Calculated properties

tetragonal MgZnSi2Sb4 [I-4, #82] by TASK -> me* 0.18 mₑ
monoclinic SnGe3SeS2Te [Pm, #6] by MVS -> me* 0.53 mₑ
monoclinic Sn2Ge2STeSe2 [Pm, #6] by LDA -> me* 0.21 mₑ
orthorhombic Rb2Mg3SiAs4 [C222, #21] by r2SCAN (remark: doubtful) -> me* 0.45 mₑ
trigonal GaBP2 [P3m1, #156] by r2SCAN -> me* 0.31 mₑ
rhombohedral RbBa2O6At [R-3, #148] by PBEsol -> me* 0.69 mₑ
Li2CaSe2 [P-3m1] by PBEsol+D3(BJ) -> me* 0.59 mₑ
rhombohedral AlBNAs [R3m, #160] by WC (remark: doubtful: the gap is so narrow that the bands may be inverted) -> me* 0.34 mₑ
orthorhombic Li2CdGeSe2Te2 [Fmm2, #42] by PBEsol -> me* 0.23 mₑ
monoclinic Pb4Te2Br3Cl [Cm, #8] by r²SCAN+rVV10 -> me* 0.25 mₑ
orthorhombic PbZn4Se5 [Imm2, #44] by PBEsol+D3(BJ) -> me* 0.68 mₑ
rhombohedral In2Al3P2Sb3 [R3m, #160] by HSEsol (remark: doubtful: the gap is so narrow that the bands may be inverted) -> me* 0.10 mₑ